r2SCAN+rVV10 gives Cd<sub>2</sub>GeBr<sub>6</sub> (space group P-31m) a distance to the next valence band of 1.03 eV. DFT-r2SCAN gives Ba<sub>2</sub>AgZn<sub>4</sub>Ga<sub>3</sub> (space group P-4m2) a shear modulus of 26.7 GPa, a Young's modulus of 68.5 GPa, a Poisson ratio of 0.28, a density of 6.38 g/cm³, a hydrostatic bulk modulus of 52.6 GPa and a universal anisotropy index of 0.65.